Calculated properties

HgInUCl6 in P-31c
functional: r²SCAN+rVV10
magnetic moment: 0.00 μB/atom

KGdW2O8 in C2/c, #15
functional: r2SCAN
quadrupole coupling size (Gd): 379 MHz
highest NQR line (Gd): 191 MHz
field gradient Vzz (W): 31.2 ×10²¹ V/m²
field gradient's asymmetry (W): 0.80

Sc4Ru5In in P4/mmm, #123
functional: r2SCAN
interband ε2 (0.5 eV): 69
interband ε2 (0.75 eV): 33
interband ε2 (1 eV): 15
interband ε2 (1.25 eV): 9.2
interband ε2 (1.5 eV): 8.8
interband ε2 (2 eV): 8.2

Y6Ga2Al in Immm, #71
functional: r2SCAN
resistivity times mean free path along worst axis: 113 ×10⁻¹⁶ Ω m²

Y3PS6 in Cmc21, #36
functional: r2SCAN
elastic constant (C11): 119 GPa
elastic constant (C12): 35.0 GPa
elastic constant (C13): 27.6 GPa
elastic constant (C22): 102 GPa
elastic constant (C23): 23.2 GPa
elastic constant (C33): 92.5 GPa

KHf2S4 in P2/m, #10
functional: r²SCAN+rVV10
plasma frequency: 3.04 eV
rms Fermi velocity: 5.28 ×10⁵ m/s
resistivity times mean free path: 28.7 ×10⁻¹⁶ Ω m²
lowest plasma frequency: 0.62 eV
highest plasma frequency: 3.75 eV
resistivity times mean free path along best axis: 18.5 ×10⁻¹⁶ Ω m²

C12H12N2O3 in P-1
functional: HSE06
computed band gap: 2.60 eV

Sc3Ni2RuGa3 in P-62m
functional: r2SCAN
resistivity times mean free path along worst axis: 23.2 ×10⁻¹⁶ Ω m²

Pt2CuAu6 in C2/m
functional: r2SCAN
mean Bader basin volume (Pt): 16.8 Å³
mean Bader basin volume (Cu): 11.4 Å³
mean Bader basin volume (Au): 17.1 Å³

Ti2Fe2CoPtAl2 in P-4m2, #115
functional: r2SCAN
plasma frequency: 3.44 eV
rms Fermi velocity: 4.24 ×10⁵ m/s
resistivity times mean free path: 18.7 ×10⁻¹⁶ Ω m²
lowest plasma frequency: 3.11 eV
highest plasma frequency: 4.02 eV
resistivity times mean free path along best axis: 14.5 ×10⁻¹⁶ Ω m²

DyMgIn in P-62m
functional: r2SCAN
mean Bader charge (Dy): 1.37 e
mean Bader charge (Mg): 1.36 e
mean Bader charge (In): -2.73 e

K2AgCaBr5 in Cmc21
functional: HSE06
computed least direct gap: 4.08 eV
computed band gap with spin-orbit coupling: 4.06 eV